Computed values

formula  symmetry  system  method  remark  formation enthalpy [eV]
LaPd$_{6}$Cu$_{6}$  C2/m  point defect $\mathrm{V_{Cu}}^{0}$ (site 2 of 2), 26-atom simulation cell, with respect to the elemental phases  PET-OMAD-S (machine-learned potential)  -  1.17
Ir$_{3}$PtGe$_{4}$  Pm  point defect $\mathrm{Ge_{i}}^{0}$, 32-atom simulation cell, with respect to the elemental phases  GGA-PBEsol  -  2.93
Hf$_{4}$ZrSe$_{6}$Te$_{4}$  P3m1  point defect $\mathrm{O_{i}}^{0}$, 45-atom simulation cell, with respect to the elemental phases  SevenNet-0 (machine-learned potential)  doubtful: it includes the strain energy of another functional's geometry  -2.89
CaZn2AlSi  I-4m2  neutral Ca vacancy, 25-atom cell, from the pure elements  MS-B86bl  doubtful: it includes the strain energy of another functional's geometry  2.72
SnZnGe2O6  R3  neutral Zn vacancy, 40-atom cell, from the pure elements  r²SCAN+D3(BJ)-ATM  doubtful: it includes the strain energy of another functional's geometry  0.53
Al$_{4}$Hf$_{2}$ZrC$_{6}$  R3m  point defect $\mathrm{V_{C}}^{0}$ (site 1 of 6), 52-atom simulation cell, with respect to the elemental phases  r2SCAN meta-GGA  -  2.15
Ba$_{4}$Bi$_{2}$O  P2$_{1}$/m  point defect $\mathrm{V_{Ba}}^{0}$ (site 3 of 3), 28-atom simulation cell, with respect to the elemental phases  r²SCAN+D3(BJ)  -  3.74
Mg2Pb2Se3Te  P1  neutral Mg-on-Pb antisite (next to 5 Se and 1 Te), 32-atom cell, from the pure elements  PET-OMat-S (machine-learned potential)  -  -1.10
TaPtTe$_{5}$  P2$_{1}$/m  point defect $\mathrm{Ta_{i}}^{0}$, 28-atom simulation cell, with respect to the elemental phases  DFT-LDA  doubtful: it includes the strain energy of another functional's geometry  2.12
LaAl2Si2  P-3m1  neutral Al interstitial, 45-atom cell, from the pure elements  GGA-PBEsol  -  0.40
Al$_{3}$As$_{2}$Sb  P1  point defect $\mathrm{V_{Al}}^{0}$ (site 3 of 6), 24-atom simulation cell, with respect to the elemental phases  DFT-LDA  doubtful: it includes the strain energy of another functional's geometry  3.39
shandite Co$_{3}$Sn$_{2}$Se$_{2}$  R-3m  point defect $\mathrm{V_{Co}}^{0}$, 28-atom simulation cell, with respect to the elemental phases  r²SCAN+rVV10  doubtful: it includes the strain energy of another functional's geometry  0.10